{"compound": "orthorhombic Sc2SbS", "space_group": "Pnma", "method": "DFT-r2SCAN", "magnetic moment [μB/atom]": 0.0}
{"compound": "Ca3Ta4O12F2", "space_group": "R-3m", "method": "DFT-r2SCAN", "magnetic moment [μB/atom]": 0.0}
{"compound": "monoclinic La24In7SbO48", "space_group": "Cm", "method": "r2SCANh", "magnetic moment [μB/atom]": 0.0}
{"compound": "monoclinic Cu2VO3(AsO4)", "space_group": "Cm", "method": "r2SCAN+U", "magnetic moment [μB/atom]": 0.0}
{"compound": "Na3BN2", "space_group": "P21/c", "method": "r2SCAN+rVV10", "magnetic moment [μB/atom]": 0.0}
{"compound": "Ta3AlC2", "space_group": "P63/mmc", "method": "DFT-PBEsol", "magnetic moment [μB/atom]": 0.0}
{"compound": "orthorhombic yttrium nickel silicide (YNiSi)", "space_group": "Pnma", "method": "DFT-r2SCAN", "magnetic moment [μB/atom]": 0.0}
{"compound": "orthorhombic Ho3Pt2Ga9 intermetallic", "space_group": "Immm", "method": "DFT-r2SCAN", "remark": "4f moments left out", "magnetic moment [μB/atom]": 0.0}
{"compound": "CeNi2As2", "space_group": "I4/mmm", "method": "DFT-r2SCAN", "magnetic moment [μB/atom]": 0.0}
{"compound": "monoclinic lithium calcium vanadium oxide (LiCa7V8O16)", "space_group": "C2/m", "method": "DFT-r2SCAN", "magnetic moment [μB/atom]": 0.0}
{"compound": "orthorhombic barium lanthanum silver telluride (BaLaAgTe3)", "space_group": "Cmcm", "method": "DFT-r2SCAN", "magnetic moment [μB/atom]": 0.0}
{"compound": "tetragonal K3Ir2Zn7 intermetallic", "space_group": "I4/mmm", "method": "r2SCAN+rVV10", "magnetic moment [μB/atom]": 0.0}
{"compound": "tetragonal lead tin telluride (PbSnTe2)", "space_group": "P4/mmm", "method": "HSEsol", "magnetic moment [μB/atom]": 0.0}
{"compound": "monoclinic CaHf(PO4)2", "space_group": "C2/m", "method": "DFT-r2SCAN", "magnetic moment [μB/atom]": 0.0}
{"compound": "orthorhombic Ba2SrPd intermetallic", "space_group": "Pnma", "method": "DFT-r2SCAN", "remark": "the magnetic order is undecided", "magnetic moment [μB/atom]": 0.0}
{"compound": "triclinic bismuth indium chromium oxide (Bi12In3CrO28)", "space_group": "P1", "method": "DFT-r2SCAN", "remark": "the magnetic order is undecided", "magnetic moment [μB/atom]": 0.0}